First-principles data

According to HSE06 + SOC, the Ge/Zn$_{x}$Cd$_{1-x}$S (x = 0.4375) heterojunction, pseudomorphic on GaAs(110) (remark: this method failed a lab check: barrier for electrons) has an electron barrier from Ge into Zn$_{0.4375}$Cd$_{0.5625}$S of -0.256 eV.
According to r2SCAN+rVV10 with HSE06 band edges, the InTe(111) (Fm$\bar{3}$m)/MgAl$_{2}$O$_{4}$(111) (Fd$\bar{3}$m) interface (remark: this method failed a lab check: a barrier's change between two metals on one substrate) has a Φ$_{Bn}$ of 4.15 eV and a Φ$_{Bp}$ of 3.12 eV.
According to r2SCAN+rVV10, Pt(100) (Fm$\bar{3}$m) on an YSb(100) (Fm$\bar{3}$m) substrate has a work of separation W$_{sep}$ of 3.25 J m⁻², a shortest interfacial contact distance of 2.63 angstrom and a work function of Pt minus that of YSb of 1.75 eV.
According to r2SCAN+rVV10, KMgF$_{3}$(100) (Pm$\bar{3}$m) on a NaLuS$_{2}$(10$\bar{1}$4) (R$\bar{3}$m) substrate has a work of separation W$_{sep}$ of 0.864 J m⁻², a shortest interfacial contact distance of 2.52 angstrom and an interface dipole potential step ΔV of -0.508 eV.